[DFT-r2SCAN] Y3Fe2CoNi6 (R-3m): normalized first moment of the occupied Y 4d projected density of states about EF = -2.57 eV, normalized first moment of the occupied Fe 3d projected density of states about EF = -3.19 eV, normalized first moment of the occupied Co 3d projected density of states about EF = -2.20 eV
[r2SCAN+rVV10] K3CeCu2Cl9 (C2/m): normalized first moment of the occupied Ce 4f projected density of states about EF = -0.61 eV
[DFT-r2SCAN] Cs2RbMnH6 (I4/mmm): normalized first moment of the occupied Cs 5p projected density of states about EF = -10.21 eV, normalized first moment of the occupied Rb 4p projected density of states about EF = -13.13 eV, normalized first moment of the occupied Mn 3d projected density of states about EF = -4.12 eV
[DFT-r2SCAN] YFeC (P42/mmc): normalized first moment of the occupied Fe 3d projected density of states about EF = -2.05 eV, normalized first moment of the occupied C 2p projected density of states about EF = -2.70 eV